According to r2SCAN+rVV10, a neutral S vacancy defect in Bi<sub>2</sub>GeS<sub>4</sub> in R-3m, no. 166 (Wyckoff 6c, x = 0, y = 0, z = 0.13, sulfur-rich) has a defect formation enthalpy ΔH<sub>f</sub> of 1.6 eV.

At the r²SCAN level, a neutral P vacancy defect in InAlP<sub>2</sub> in I-42d, no. 122 (P-rich chemical potentials) shows a defect formation enthalpy ΔH<sub>f</sub> of 3.8 eV.